According to ωB97X-D3(BJ), gaseous Mg(OH)(OEt) (name: ethoxo(hydroxo)magnesium) has a Mg–O interatomic distance (central atom to ligand) of 1.769 Å and an angle O-Mg-O of 179 °.
At the ωB97X-D3(BJ) level, gaseous Mg(OEt)2 (name: diethoxomagnesium) shows a Mg–O interatomic distance (central atom to ligand) of 1.763 Å and an angle O-Mg-O of 180 °.
At the ωB97X-D3(BJ) level, gaseous Mg(O2CH)2 (name: bis(formato)magnesium) shows a Mg–O interatomic distance (central atom to ligand) of 2.016 Å, an O-Mg-O bond angle (min.) of 66 ° and a maximum O-Mg-O angle of 135 °.
According to ωB97X-D3(BJ), gaseous Mg(OEt) (name: ethoxomagnesium) has a Mg–O interatomic distance of 1.776 Å.